First-principles data

With PBEsol, we obtain for In4Pt4Cd3Mg (No. 215) a bulk modulus B0 of 99 GPa.

Calculations on MoW3N4 (No. 187) with r2SCAN yield a cell length a of 5.710 Å, a c-axis lattice parameter of 2.881 Å, a ρ of 14.37 g cm⁻³ and a mean nearest-neighbour (NN) spacing of 2.179 Å.

Calculations on Ni3SrSi2 (No. 191) with SevenNet-0 (machine-learned potential) yield a lowest zone-center optical phonon frequency (negative if imaginary) of 40.25 cm⁻¹.

With rev-vdW-DF2, we obtain for Sn2PdLaSi (No. 107) a V/N of 23.8 Å³/atom.

Calculations on LaBa2O3F (No. 129) with r2SCAN yield a ρ of 5.504 g cm⁻³, a mean nearest-neighbour (NN) spacing of 2.410 Å, a cell length a of 4.559 Å, a c-axis lattice parameter of 13.96 Å and a mean distance d_avg of the 5 nearest atoms from the La site of 2.330 Å.

With r2SCAN, we obtain for Al4InSbAs4 (No. 44) (remark: without LO-TO splitting) an ω_max(Γ) of 373 cm⁻¹.

Calculations on Heusler InCu2Y (No. 225) with PBEsol yield a formation energy of -0.35 eV/atom.

With HSE06, we obtain for ZnPd2V (No. 123) (same cell size and shape as VPd2Au) a computed bandgap energy of 0.00 eV.

With r²SCAN+D3(BJ), we obtain for SeICl (No. 1) a lowest zone-center optical phonon frequency (negative if imaginary) of 32.60 cm⁻¹.

With TPSS, we obtain for MgHfZn2 (Fm-3m) (on the lattice of MgTiZn2) a D(E) averaged from about 0.2 eV below to about 0.2 eV above EF of 0.256 states/eV per atom and a Fermi velocity averaged over the Fermi surface of 6.261 10⁵ m/s.

With r2SCAN, we obtain for ZnNa2O2 (No. 166) a ρ of 3.208 g cm⁻³, a mean nearest-neighbour (NN) spacing of 2.171 Å, a cell length a of 3.310 Å and a mean distance d_avg of the 6 nearest atoms from the Zn site of 2.220 Å.

Calculations on PbCdO3 (No. 148) with HSE06 yield a computed bandgap energy of 1.26 eV.

Calculations on Hg2GeTe4 (No. 82) ([001]–[100] shear strain: +1.12%) with MACE-MPA-0+D3(BJ) (machine-learned potential) yield a lowest zone-center optical phonon frequency (negative if imaginary) of 31.60 cm⁻¹.

Calculations on Sn8GeSi (I-4) with r2SCAN (remark: without LO-TO splitting) yield an ω_max(Γ) of 324 cm⁻¹.

With BEEF-vdW, we obtain for silver tungsten sulfide (No. 121) (remark: doubtful: it relaxed to a cell whose proportions differ from the given one's by over 8%) a computed Eg^dir of 1.719 eV.

Calculations on P2Te (P21/m) with LDA yield a D(E) averaged from about 0.2 eV below to about 0.2 eV above EF of 0.079 states/eV per atom.